Computed values

[DFT (PBEsol)] tetragonal MnCuCo4Sn2 in No. 123, superlattice with a 1 + 1 repeat: volume = 12.7 Å³/atom
[DFT (r2SCAN)] RuAl2 in Pnma: density of states within about 0.4 eV of the Fermi level = 0.361 states/eV per atom
[DFT (r2SCAN)] ZnCoPd6 in P-6m2, 1 + 1 superlattice: net moment = 0.42 μB/atom
[DFT (PBEsol)] tetragonal AgCuCdSnS4 in No. 82: reflectance at 589 nm = 21.34 %, refractive index at 589 nm = 2.437, extinction coefficient at 589 nm = 0.762, refractive index at 193 nm = 2.083, extinction coefficient at 193 nm = 1.884
[DFT (PBEsol)] MnFeIr4Co2 in Pmmm, 1 + 1 superlattice: mean distance from Fe to its 12 nearest neighbours = 2.597 Å
[DFT (PBEsol)] La4MgAgPb2 in P4/mmm, 1 + 1 superlattice: volume = 29.4 Å³/atom
[SCAN0] rhombohedral K2TaNbO6 in No. 160, superlattice with a 2 + 2 repeat: theoretical band gap = 4.75 eV; vs lab value: KTa0.5Nb0.5O3 (alloy): band gap 3.6 eV
[DFT (r2SCAN)] ZrTiTa2Co2 in Cmme, 2 + 2 superlattice: density of states within about 0.4 eV of the Fermi level = 1.049 states/eV per atom
[hybrid DFT (HSE06)] rhombohedral Mo4C3 in No. 166: energy of formation = 0.05 eV/atom
[DFT (r2SCAN)] AgCu3Au3In in P-6m2, 1 + 1 superlattice (remark: doubtful: the k-mesh, or the interpolation on it, may be too coarse): density of states within about 0.4 eV of the Fermi level = 0.249 states/eV per atom
[DFT (PBEsol)] Y2AuZn in Pmma: density of states within about 0.4 eV of the Fermi level = 0.762 states/eV per atom
[r2SCAN+D3(BJ)] HfZrTi2Se2Te6 in Pm, 2 + 2 superlattice: density of states within about 0.4 eV of the Fermi level = 0.363 states/eV per atom